Computed values

elementary step *N2H4 → 2 *NH2 on Ru(0001) in the presence of 5.9 preadsorbed C2H5 species per nm², 1.02 nm² cell | r2SCAN+rVV10//rev-vdW-DF2 (remark: the same calculation in rev-vdW-DF2 missed its lab check on clean surfaces' barriers; any barrier to entering the layer is left out) | transition-state energy referenced to the vapor-phase reactant: -0.27 eV